Crystal  Symmetry  Case  Theory  Remark  ⁷³Ge NQCC (eQV_zz/h) [MHz]  Atomic spin population (Voronoi partitioning) [electrons]
rutile GeO2  -  Cd(Ge), charge 0, spin 1, about D2h symmetry, nucleus: Ge with 6 O at 1.84 to 1.93 Å, 2.94 Å from the atom with the most spin, mean of 2 alike  r2SCAN on HSE06 geometries  -  -25.8  -0.004
α-Al2O3  R-3c  Ge on Al's site next to Si on Al's site, charge -1, spin 1/2, about C3 symmetry, nucleus: Ge with 3 O at 2.04 Å, part of the defect and with the most spin  r2SCAN on HSE06 geometries  this charge is never the stable one  154  0.558